Simulation summary

[DFT (PBEsol)] CaPd₂Ga₂ (space group #139), wavelength: 633, thickness: 10: colour coordinate b* = 17, chroma = 17, solar absorptivity of a planar surface = 25 %, visible light transmission (VLT) at 10 nm film thickness = 45 %, bandwidth of hyperbolic dispersion = 0.00 eV, reflectance difference between polarizations at 633 nm = 7 points
[DFT (PBE)] ThSbTe (space group #71), wavelength: 1064, thickness: 10: colour coordinate b* = -2, chroma = 4, solar absorptivity of a planar surface = 55 %, visible light transmission (VLT) at 10 nm film thickness = 26 %, bandwidth of hyperbolic dispersion = 0.94 eV, reflectance difference between polarizations at 1064 nm = 49 points
[DFT (r2SCAN)] NaHfSe₂ (space group #164), wavelength: 633, thickness: 10: colour coordinate b* = -16, chroma = 20, solar absorptivity of a planar surface = 61 %, luminous transmittance T_lum at a film thickness of 10 nm = 78 %, bandwidth of hyperbolic dispersion = 0.79 eV
[DFT (r2SCAN)] Mg₃NiPt₂Sn₃ (space group #119), wavelength: 633, thickness: 10: colour coordinate b* = 16, chroma = 16, solar absorptivity of a planar surface = 26 %, visible light transmission (VLT) at 10 nm film thickness = 48 %, bandwidth of hyperbolic dispersion = 0.00 eV, reflectance difference between polarizations at 633 nm = 2 points
[DFT (PBEsol)] Zn₃F₇ (space group #65), wavelength: 633, thickness: 10: colour coordinate b* = 58, chroma = 61, solar absorptivity of a planar surface = 61 %, visible light transmission (VLT) at 10 nm film thickness = 97 %, bandwidth of hyperbolic dispersion = 1.39 eV, reflectance difference between polarizations at 633 nm = 64 points
[DFT (PBEsol)] CaSn (space group P4/mmm), wavelength: 555, thickness: 10: colour coordinate b* = 0.00, chroma = 7, solar absorptivity of a planar surface = 37 %, visible light transmission (VLT) at 10 nm film thickness = 41 %, bandwidth of hyperbolic dispersion = 0.00 eV, reflectance difference between polarizations at 555 nm = 10 points
[DFT (PBEsol)] Ca₂Pd (space group #139), wavelength: 633, thickness: 10: colour coordinate b* = 15, chroma = 15, solar absorptivity of a planar surface = 31 %, luminous transmittance T_lum at a film thickness of 10 nm = 57 %, bandwidth of hyperbolic dispersion = 0.00 eV
[DFT (PBEsol)] SrAuZn (space group #187), wavelength: 633, thickness: 10: colour coordinate b* = -4, chroma = 4, solar absorptivity of a planar surface = 31 %, visible light transmission (VLT) at 10 nm film thickness = 36 %, bandwidth of hyperbolic dispersion = 0.00 eV, reflectance difference between polarizations at 633 nm = 42 points
[DFT (PBEsol)] Y₆Cu₅Si₇ (space group #189), wavelength: 633, thickness: 10: colour coordinate b* = 1, chroma = 1, solar absorptivity of a planar surface = 48 %, visible light transmission (VLT) at 10 nm film thickness = 35 %, bandwidth of hyperbolic dispersion = 0.00 eV, reflectance difference between polarizations at 633 nm = 3 points
[DFT (PBEsol)] LiSn (space group #221), wavelength: 800, thickness: 10: colour coordinate b* = 11, chroma = 11, solar absorptivity of a planar surface = 10 %, visible light transmission (VLT) at 10 nm film thickness = 40 %, bandwidth of hyperbolic dispersion = 0.00 eV, reflectance difference between polarizations at 800 nm = 0 points
[r2SCAN+rVV10] Sr₃Tl₂H₂ (space group #139), wavelength: 633, thickness: 10: colour coordinate b* = 17, chroma = 19, solar absorptivity of a planar surface = 39 %, visible light transmission (VLT) at 10 nm film thickness = 48 %, bandwidth of hyperbolic dispersion = 0.95 eV, reflectance difference between polarizations at 633 nm = 0 points
[DFT (PBEsol)] LiCaCd (space group #62), wavelength: 350, thickness: 10: colour coordinate b* = 3, chroma = 3, solar absorptivity of a planar surface = 21 %, visible light transmission (VLT) at 10 nm film thickness = 52 %, bandwidth of hyperbolic dispersion = 0.00 eV, reflectance difference between polarizations at 350 nm = 14 points
[DFT (r2SCAN)] KMo₆S₈ (space group #148), wavelength: 555, thickness: 200: colour coordinate b* = 2, chroma = 3, solar absorptivity of a planar surface = 65 %, visible light transmission (VLT) at 200 nm film thickness = 1 %, bandwidth of hyperbolic dispersion = 0.00 eV, reflectance difference between polarizations at 555 nm = 0 points
[DFT (r2SCAN)] Li₂CaBi₂ (space group #139), wavelength: 633, thickness: 10: colour coordinate b* = -19, chroma = 21, solar absorptivity of a planar surface = 46 %, luminous transmittance T_lum at a film thickness of 10 nm = 61 %, bandwidth of hyperbolic dispersion = 1.62 eV
[DFT (PBEsol)] LiMg₄InSn (space group #123), wavelength: 250, thickness: 10: colour coordinate b* = -3, chroma = 5, solar absorptivity of a planar surface = 37 %, visible light transmission (VLT) at 10 nm film thickness = 7 %, bandwidth of hyperbolic dispersion = 0.00 eV, reflectance difference between polarizations at 250 nm = 0 points
[r2SCAN+rVV10] NdAgSb2 (space group P4/nmm), wavelength: 633, thickness: 10: colour coordinate b* = 1, chroma = 1, solar absorptivity of a planar surface = 47 %, visible light transmission (VLT) at 10 nm film thickness = 29 %, bandwidth of hyperbolic dispersion = 0.52 eV, reflectance difference between polarizations at 633 nm = 2 points
[DFT (r2SCAN)] LuCoNi3P2 (space group Pmn21), wavelength: 633, thickness: 10: colour coordinate b* = 10, chroma = 11, solar absorptivity of a planar surface = 43 %, visible light transmission (VLT) at 10 nm film thickness = 32 %, bandwidth of hyperbolic dispersion = 0.00 eV, reflectance difference between polarizations at 633 nm = 7 points
[DFT (PBEsol)] Ca₂MgTl₃ (space group #164), wavelength: 555, thickness: 10: colour coordinate b* = 9, chroma = 10, solar absorptivity of a planar surface = 24 %, visible light transmission (VLT) at 10 nm film thickness = 41 %, bandwidth of hyperbolic dispersion = 0.00 eV, reflectance difference between polarizations at 555 nm = 4 points
[DFT (r2SCAN)] V6Si5 (space group Ibam), wavelength: 633, thickness: 10: colour coordinate b* = 3, chroma = 3, solar absorptivity of a planar surface = 45 %, visible light transmission (VLT) at 10 nm film thickness = 22 %, bandwidth of hyperbolic dispersion = 0.00 eV, reflectance difference between polarizations at 633 nm = 3 points
[DFT (r2SCAN)] LiPtBi (space group #216), wavelength: 633, thickness: 10: colour coordinate b* = 30, chroma = 30, solar absorptivity of a planar surface = 32 %, visible light transmission (VLT) at 10 nm film thickness = 56 %, bandwidth of hyperbolic dispersion = 0.00 eV, reflectance difference between polarizations at 633 nm = 0 points
[DFT (PBEsol)] rhombohedral LaCuO₃, wavelength: 633, thickness: 10: colour coordinate b* = 15, chroma = 15, solar absorptivity of a planar surface = 52 %, visible light transmission (VLT) at 10 nm film thickness = 61 %, bandwidth of hyperbolic dispersion = 0.00 eV, reflectance difference between polarizations at 633 nm = 2 points
[DFT (PBEsol)] Y₂PdCd (space group #225), wavelength: 633, thickness: 10: colour coordinate b* = 11, chroma = 14, solar absorptivity of a planar surface = 42 %, visible light transmission (VLT) at 10 nm film thickness = 52 %, bandwidth of hyperbolic dispersion = 0.00 eV, reflectance difference between polarizations at 633 nm = 0 points
[DFT (r2SCAN)] Pd2Te4Se3 (space group P31m), wavelength: 633, thickness: 10: colour coordinate b* = 0.00, chroma = 2, solar absorptivity of a planar surface = 22 %, visible light transmission (VLT) at 10 nm film thickness = 18 %, bandwidth of hyperbolic dispersion = 0.00 eV, reflectance difference between polarizations at 633 nm = 5 points
[DFT (PBEsol)] Sr₂Mg₂Au (space group #71), wavelength: 350, thickness: 10: colour coordinate b* = 8, chroma = 9, solar absorptivity of a planar surface = 29 %, visible light transmission (VLT) at 10 nm film thickness = 47 %, bandwidth of hyperbolic dispersion = 0.00 eV, reflectance difference between polarizations at 350 nm = 15 points
[DFT (PBE)] HfTa₃N₆ (space group #12), wavelength: 633, thickness: 10: colour coordinate b* = 1, chroma = 4, solar absorptivity of a planar surface = 63 %, luminous transmittance T_lum at a film thickness of 10 nm = 38 %, bandwidth of hyperbolic dispersion = 0.00 eV
[DFT (r2SCAN)] CuGaAl (space group F-43m), wavelength: 350, thickness: 10: colour coordinate b* = -24, chroma = 24, solar absorptivity of a planar surface = 28 %, visible light transmission (VLT) at 10 nm film thickness = 32 %, bandwidth of hyperbolic dispersion = 0.00 eV, reflectance difference between polarizations at 350 nm = 0 points
[DFT (PBEsol)] Pb₃Zn₁₇S₁₇ (space group #156), wavelength: 555, thickness: 200: colour coordinate b* = -3, chroma = 3, solar absorptivity of a planar surface = 72 %, visible light transmission (VLT) at 200 nm film thickness = 2 %, bandwidth of hyperbolic dispersion = 0.25 eV, reflectance difference between polarizations at 555 nm = 18 points
[DFT (PBEsol)] PdPtIn₂ (space group #225), wavelength: 800, thickness: 10: colour coordinate b* = -1, chroma = 1, solar absorptivity of a planar surface = 32 %, visible light transmission (VLT) at 10 nm film thickness = 40 %, bandwidth of hyperbolic dispersion = 0.00 eV, reflectance difference between polarizations at 800 nm = 0 points
[DFT (r2SCAN)] Cr₃GeC (space group #63), wavelength: 532, thickness: 10: colour coordinate b* = 3, chroma = 3, solar absorptivity of a planar surface = 47 %, visible light transmission (VLT) at 10 nm film thickness = 22 %, bandwidth of hyperbolic dispersion = 0.00 eV, reflectance difference between polarizations at 532 nm = 2 points
[DFT (PBEsol)] Sr4NiPt (space group R-3m), wavelength: 633, thickness: 10: colour coordinate b* = 9, chroma = 9, solar absorptivity of a planar surface = 48 %, visible light transmission (VLT) at 10 nm film thickness = 45 %, bandwidth of hyperbolic dispersion = 0.00 eV, reflectance difference between polarizations at 633 nm = 5 points
[DFT (PBEsol)] MgCu₂Al (space group #225), wavelength: 250, thickness: 10: colour coordinate b* = -5, chroma = 6, solar absorptivity of a planar surface = 27 %, visible light transmission (VLT) at 10 nm film thickness = 10 %, bandwidth of hyperbolic dispersion = 0.00 eV, reflectance difference between polarizations at 250 nm = 0 points
[r2SCAN+rVV10] KThSe4 (space group Pmmm), wavelength: 420, thickness: 10: colour coordinate b* = 5, chroma = 5, solar absorptivity of a planar surface = 59 %, luminous transmittance T_lum at a film thickness of 10 nm = 88 %, bandwidth of hyperbolic dispersion = 2.78 eV